Simulation summary

Within DFT (r2SCAN), an In atom (neighbours O at 2.05, 2.09, 2.13, 2.16 and 2.27 Å; nearest metal Ga at 2.88 Å; 3.35 Å from the defect) at an O vacancy holding two H (charge +1; as two H on metals; the missing O was bonded to 2 Ga and 2 Zn; nearest metals Ga at 1.8 Å, Zn at 2.1 Å, Ga at 2.7 Å, Zn at 3.0 Å and Zn at 3.6 Å) in low-density amorphous InGaZnO$_{4}$ (5.24 g/cm³) (remark: a learned potential made the glass; the structure isn't a minimum in HSE06; this method's Ga and In couplings were 30 to 70% too small in two measured radicals; the isotropic part lacks core polarization; this form is never the stable one in HSE06) is found to have a ¹¹⁵In isotropic hyperfine coupling constant of -35.1 MHz, a weakest principal hyperfine coupling to the indium-115 nucleus of -33.9 MHz, an intermediate-magnitude principal value of the ¹¹⁵In hyperfine tensor of -34.6 MHz and a largest-magnitude principal value of the ¹¹⁵In hyperfine tensor of -36.8 MHz.